Relaxed structures from a DFT study of the aqueous equilibrium [Al(H2O)6]³⁺ + C9H6NO⁻ ⇌ [Al(C9H6NO)(H2O)4]²⁺ + 2 H2O; ligand, in any protonation state: 8-hydroxyquinolinate

They can include metastable forms and fragments. Learned potentials proposed many of the starting structures.

A dissolved species (1 Al, 9 C, 16 H, 1 N and 6 O atoms, charge +2, singlet), relaxed in B3LYP-D4 in a continuum of water:
33
pbc="F F F"
Al 0.838 -1.153 -1.553
O 1.16 -0.557 0.13
C 0.752 0.433 0.907
C 1.634 1.385 1.414
C 1.206 2.404 2.295
C -0.111 2.498 2.698
C -1.054 1.559 2.209
C -2.424 1.577 2.578
C -3.306 0.639 2.076
C -2.826 -0.327 1.18
N -1.544 -0.353 0.833
C -0.621 0.539 1.308
H 2.684 1.32 1.12
H 1.942 3.123 2.664
H -0.446 3.278 3.385
H -2.77 2.349 3.269
H -4.361 0.639 2.351
H -3.466 -1.086 0.727
O 2.521 -0.301 -2.094
O 0.796 -1.706 -3.457
O -0.723 -1.946 -1.145
O -0.013 0.503 -2.192
O 1.856 -2.798 -1.258
H 3.013 -0.601 -2.876
H 3.165 -0.086 -1.4
H 0.134 -1.288 -4.033
H 0.772 -2.659 -3.647
H -1.242 -1.065 0.097
H -1.348 -2.141 -1.855
H 0.481 1.339 -2.151
H -0.92 0.694 -1.9
H 1.433 -3.466 -0.692
H 2.789 -2.746 -0.988

A dissolved species (1 Al, 9 C, 14 H, 1 N and 5 O atoms, charge +2, singlet), relaxed in B3LYP-D4 in a continuum of water:
30
pbc="F F F"
Al -1.502 -0.519 0.398
O -0.357 -1.745 -0.336
C 0.84 -1.255 -0.654
C 1.879 -1.967 -1.236
C 3.108 -1.321 -1.524
C 3.324 0.017 -1.244
C 2.284 0.779 -0.649
C 2.361 2.154 -0.309
C 1.276 2.788 0.269
C 0.094 2.06 0.517
N -0.005 0.772 0.208
C 1.055 0.128 -0.363
H 1.743 -3.025 -1.47
H 3.908 -1.909 -1.982
H 4.277 0.498 -1.473
H 3.285 2.704 -0.508
H 1.314 3.844 0.537
H -0.78 2.53 0.97
O -0.97 -0.883 2.247
O -2.2 0.061 -1.33
O -2.698 0.76 1.186
O -2.871 -1.855 0.465
H -0.029 -1.051 2.431
H -2.635 -2.798 0.419
H -2.222 1.004 -1.567
H -2.852 0.809 2.144
H -3.012 -0.341 -1.684
H -1.473 -1.542 2.755
H -3.5 1.073 0.734
H -3.643 -1.769 1.05

A dissolved species (1 Al, 9 C, 14 H, 1 N and 5 O atoms, charge +2, singlet), relaxed in B3LYP-D4 in a continuum of water:
30
pbc="F F F"
Al 0.357 -1.566 -0.35
O 0.041 -0.441 -1.762
C -0.262 0.808 -1.414
C -0.551 1.846 -2.289
C -0.854 3.136 -1.783
C -0.875 3.414 -0.427
C -0.584 2.376 0.499
C -0.568 2.512 1.911
C -0.268 1.423 2.709
C 0.022 0.179 2.112
N 0.013 0.024 0.793
C -0.282 1.087 -0.012
H -0.543 1.663 -3.365
H -1.077 3.934 -2.496
H -1.11 4.413 -0.056
H -0.795 3.484 2.358
H -0.25 1.506 3.796
H 0.263 -0.699 2.713
O -1.509 -2.095 -0.155
O 0.743 -2.739 1.111
O 0.577 -3.016 -1.582
O 2.28 -1.206 -0.308
H -1.988 -1.972 0.683
H -1.828 -2.924 -0.55
H 1.618 -2.872 1.511
H 0.12 -3.375 1.497
H 1.04 -3.833 -1.33
H 0.787 -2.829 -2.513
H 2.897 -1.881 -0.64
H 2.587 -0.354 -0.664

A dissolved species (1 Al, 9 C, 16 H, 1 N and 6 O atoms, charge +2, singlet), relaxed in B3LYP-D4 in a continuum of water:
33
pbc="F F F"
Al 1.431 0.622 1.367
O -0.276 0.936 0.832
C -1.02 0.718 -0.239
C -1.676 1.754 -0.902
C -2.517 1.516 -2.011
C -2.731 0.238 -2.49
C -2.085 -0.854 -1.857
C -2.255 -2.198 -2.279
C -1.605 -3.233 -1.633
C -0.761 -2.929 -0.554
N -0.601 -1.674 -0.151
C -1.226 -0.609 -0.743
H -1.53 2.771 -0.532
H -3.007 2.367 -2.491
H -3.385 0.047 -3.342
H -2.912 -2.402 -3.129
H -1.726 -4.27 -1.944
H -0.201 -3.689 -0.007
O 1.336 -1.16 1.63
O 3.278 0.662 2.044
O 0.851 1.126 3.17
O 1.811 2.519 0.971
O 2.077 0.218 -0.444
H 0.095 -1.496 0.637
H 1.127 -1.444 2.53
H 3.583 -0.152 2.479
H 3.625 1.408 2.562
H 1.456 1.604 3.762
H -0.018 1.556 3.244
H 2.668 2.812 0.618
H 1.12 2.975 0.462
H 2.537 0.887 -0.976
H 2.537 -0.626 -0.585

A dissolved species with 12 outer waters (1 Al, 9 C, 38 H, 1 N and 17 O atoms, charge +2, singlet), relaxed in B3LYP-D4 in a continuum of water:
66
pbc="F F F"
Al 0.355 -0.063 0.578
O 1.638 -1.244 -0.086
C 2.775 -0.688 -0.5
C 3.859 -1.367 -1.035
C 5.016 -0.649 -1.433
C 5.111 0.725 -1.31
C 4.018 1.453 -0.767
C 3.978 2.86 -0.582
C 2.852 3.451 -0.039
C 1.752 2.649 0.331
N 1.763 1.333 0.169
C 2.863 0.732 -0.367
H 3.817 -2.452 -1.147
H 5.856 -1.21 -1.851
H 6.009 1.262 -1.623
H 4.84 3.464 -0.873
H 2.798 4.53 0.112
H 0.851 3.086 0.764
O 1.036 -0.265 2.39
O -0.382 0.273 -1.158
O -0.815 1.218 1.344
O -0.818 -1.534 0.837
H 1.673 -1.013 2.59
H -1.001 -2.2 0.118
H -0.487 1.19 -1.519
H -1.119 1.07 2.273
H -1.208 -0.216 -1.448
H 0.367 -0.231 3.108
H -1.544 1.682 0.827
H -1.659 -1.43 1.362
O -1.169 2.555 -2.315
H -1.629 2.082 -3.057
H -0.664 3.281 -2.707
O -2.578 -0.959 -1.973
H -3.223 -0.695 -1.274
H -2.302 -1.881 -1.773
O 2.777 -2.208 2.861
H 2.686 -2.621 3.734
H 2.538 -2.909 2.214
O -4.121 0.118 0.045
H -5.071 0.26 -0.078
H -3.699 1.015 0.003
O -2.53 0.934 -4.009
H -2.555 0.163 -3.399
H -2.055 0.622 -4.794
O 0.94 -4.38 -1.873
H 0.923 -5.324 -2.093
H 1.367 -4.325 -0.987
O 1.787 -3.758 0.724
H 1.68 -2.821 0.398
H 0.935 -3.978 1.131
O -1.33 0.2 3.766
H -2.082 -0.334 3.421
H -1.635 0.628 4.58
O -1.423 -3.302 -1.078
H -1.977 -4.024 -0.745
H -0.603 -3.735 -1.438
O -3.088 -1.189 2.187
H -3.594 -1.991 2.39
H -3.593 -0.711 1.479
O -2.681 2.413 -0.036
H -2.226 2.619 -0.886
H -3.007 3.268 0.338
O -3.599 4.768 1.013
H -4.418 4.649 1.52
H -2.976 5.157 1.647

A dissolved species with 12 outer waters (1 Al, 9 C, 40 H, 1 N and 18 O atoms, charge +2, singlet), relaxed in B3LYP-D4 in a continuum of water:
69
pbc="F F F"
Al 0.014 -0.328 -0.095
O 0.426 0.568 1.488
C -0.026 1.713 1.988
C 0.8 2.816 2.183
C 0.323 4.006 2.778
C -0.988 4.126 3.194
C -1.876 3.036 3.008
C -3.239 3.071 3.401
C -4.065 1.983 3.191
C -3.535 0.843 2.567
N -2.26 0.802 2.203
C -1.392 1.84 2.398
H 1.843 2.741 1.869
H 1.015 4.842 2.911
H -1.36 5.039 3.661
H -3.626 3.977 3.873
H -5.114 1.994 3.486
H -4.131 -0.044 2.347
O 1.484 0.64 -0.954
O -0.32 -1.187 -1.828
O -1.381 -1.203 0.694
O -1.163 1.112 -0.683
O 1.276 -1.721 0.351
H 1.704 0.326 -1.878
H 2.343 0.72 -0.455
H 0.339 -1.015 -2.544
H -0.525 -2.159 -1.82
H -1.919 -0.057 1.664
H -2.092 -1.562 0.132
H -0.798 1.837 -1.24
H -2.045 0.836 -1.064
H 0.942 -2.646 0.47
H 2.153 -1.786 -0.126
O 0.251 -4.203 0.725
H -0.285 -3.949 1.523
H 0.818 -4.944 0.987
O -3.52 0.294 -1.593
H -3.512 -0.684 -1.471
H -3.642 0.432 -2.544
O -3.351 -2.397 -1.033
H -2.64 -3.022 -1.306
H -4.048 -2.934 -0.628
O 0.321 2.919 -2.114
H 1.015 2.426 -1.631
H 0.4 3.842 -1.825
O -1.045 -3.762 -1.622
H -0.582 -4.077 -0.806
H -0.88 -4.424 -2.31
O 1.646 -0.305 -3.413
H 2.477 -0.776 -3.643
H 1.523 0.471 -4.014
O 3.816 0.69 0.35
H 3.567 0.49 1.291
H 4.384 1.474 0.369
O 3.945 -1.798 -3.589
H 4.774 -1.388 -3.883
H 3.907 -2.649 -4.055
O 3.69 -1.855 -0.763
H 3.767 -1.852 -1.741
H 3.965 -0.958 -0.477
O -1.248 -3.019 2.612
H -1.285 -2.272 1.943
H -0.71 -2.68 3.344
O 2.756 0.01 2.737
H 1.865 0.124 2.315
H 2.853 -0.945 2.867
O 1.1 2.057 -4.664
H 0.346 2.041 -5.272
H 0.757 2.466 -3.837
